DFT results

[r2SCAN + T-matrix and Boltzmann transport] zinc-blende InP [F4̄3m, no. 216], substitutional F on the P site, off-centre F configuration, q = +2, n_def = 1 × 10^20 cm^-3, phonon–electron scattering omitted (remark: this method missed its lab check on dopants that give free carriers; rough, as a distortion around the defect is nearly unstable): avg. phonon-defect scattering rate (ΔM only, f = 0.5 THz) = 0.00054 ns⁻¹, avg. phonon-defect scattering rate (ΔM only, f = 1 THz) = 0.011 ns⁻¹, avg. phonon-defect scattering rate (ΔM only, f = 1.5 THz) = 0.091 ns⁻¹, avg. phonon-defect scattering rate (ΔM only, f = 2 THz) = 0.47 ns⁻¹, avg. phonon-defect scattering rate (ΔM only, f = 3 THz) = 0.35 ns⁻¹
[HSE06 (partly with r2SCAN force constants) + T-matrix and Boltzmann transport] cubic C [Fd3̄m, no. 227], Be at a substitutional site, q = -2, defect density 1×10²⁰ cm⁻³, without phonon-carrier scattering (remark: the same calculation in r2SCAN missed its lab check on dopants that give free carriers; from a small supercell, whose images affect the defect strongly): avg. phonon-defect scattering rate (ΔM only, f = 4 THz) = 0.0025 ns⁻¹, avg. phonon-defect scattering rate (ΔM only, f = 6 THz) = 0.013 ns⁻¹, avg. phonon-defect scattering rate (ΔM only, f = 8 THz) = 0.042 ns⁻¹, avg. phonon-defect scattering rate (ΔM only, f = 12 THz) = 0.24 ns⁻¹, avg. phonon-defect scattering rate (ΔM only, f = 16 THz) = 1.1 ns⁻¹, avg. phonon-defect scattering rate (ΔM only, f = 24 THz) = 5.4 ns⁻¹